At the mBJ level, ordered Ga0.5Al0.5P0.625As0.375 in Pmm2 (under 8 GPa) (remark: doubtful) shows an Im(ñ) at 193 nm of 2.938.
According to r²SCAN, TaRu in P4/mmm (+1% biaxial strain in the (100) plane) (remark: doubtful: two programs disagree under PBEsol) has an Im(ñ) at 193 nm of 3.254.
According to PBEsol, SnO2 in Ama2 (remark: doubtful: two programs disagree under PBEsol) has an Im(ñ) at 193 nm of 0.377.
At the PBEsol level, AuRhO2 in R-3m (+5.4% shear strain between [1-100] and [0001]) (remark: doubtful: two programs disagree under PBEsol) shows an Im(ñ) at 193 nm of 1.317.
At the r²SCAN level, TlAlW2O8 in P-3m1 (remark: doubtful: two programs disagree under PBEsol) shows an Im(ñ) at 193 nm of 1.060.
According to r²SCAN, KNbO3 in Pm-3m (+1% uniaxial strain along [001]) (remark: doubtful: two programs disagree under PBEsol) has an Im(ñ) at 193 nm of 0.409.
According to PBEsol, Ga4P3Bi in I-42m has an Im(ñ) at 193 nm of 2.605.